Simulation summary

Co2ZrSnH6 (Amm2), spins alternating (100) planes
functional: DFT-PBE
net magnetization: 0.05 μ_B/atom

CuZnPb₂O₆ (R3)
functional: DFT-r2SCAN
remark: doubtful
net magnetization: 0.12 μ_B/atom

ordered Sn₀.₅Ge₀.₅O₂ (Pmn2₁)
functional: DFT-PBEsol
directionally averaged hole effective mass (harmonic mean): 1.428 m_0

ordered Sn₀.₁₂₅Ge₀.₁₂₅Si₀.₇₅ (P-42m)
functional: GFN1-xTB (tight binding)
volume: 23.3 A^3/atom

ordered Ge₀.₅Si₀.₅C (P-4m2)
functional: GW (G₀W₀@LDA)
theoretical minimum vertical band gap: 2.681 eV

MgAg2SiTe4 (I-4)
functional: DFT (LDA)
directionally averaged hole effective mass (harmonic mean): 0.219 m_0

PbCaRu2O6 (I-42m)
functional: WC
electronic density of states near the Fermi level (within about 0.2 eV): 0.560 states/eV per atom
electron spin polarization in an energy window around EF: -35.51 %
maximum spin magnetic moment on a single atom: 0.888 Bohr magnetons

Co5Cu (P-6m2), -3% biaxial strain in the (0001) plane
functional: DFT-PBE
net magnetization: 1.31 μ_B/atom

ordered TiGa₀.₅Al₀.₅ (P4/mmm), +3% axial strain in the [110] direction
functional: DFT (LDA)
electronic density of states near the Fermi level (within about 0.2 eV): 0.845 states/eV per atom
Fermi-surface average of vF: 3.431 10⁵ m/s

TiSe₂, two-dimensional (2D) nanosheet, at the lattice parameters of SnSe₂
functional: DFT-r2SCAN
ionization potential: 6.10 eV

Sr₂HfMnO₆ (P4/mmm), +4.5% axial strain in the [100] direction
functional: SevenNet-l3i5 (machine-learned potential)
remark: not the ground state
volume: 13.5 A^3/atom

In₂AlP₃ (I-4m2), at the lattice parameters of In₂AlAs₃
functional: DFT-r2SCAN
mean distance to the closest neighbouring atom: 2.556 Å
average P-site bond length (4 nearest neighbors): 2.582 Å

TiPtSSe₃ (P3m1)
functional: PBE+D3(BJ)
c44: 23.73 GPa
ħω_p (directional average): 1.775 eV
basal-plane Drude plasma energy ħω_p: 1.996 eV
intraband plasma energy for polarisation parallel to the c axis: 1.218 eV
orientationally averaged ρλ figure of merit: 41.99 10⁻¹⁶ Ω m²
basal-plane ρλ: 32.38 10⁻¹⁶ Ω m²

ZrS₂ (P2₁/c)
functional: HSE06@PBE
theoretical band-gap energy: 1.54 eV
measured: ZrS2 (P-3m1): band gap 1.7 eV

Ti₂Pd₂AlP (R3m)
functional: DFT (LDA)
volume: 16.2 A^3/atom

MgZn₅O₆ (P3m1), (0001) plane strained biaxially by +1%
functional: DFT-PBE
εzz (z normal to the (0001) plane): -0.963 %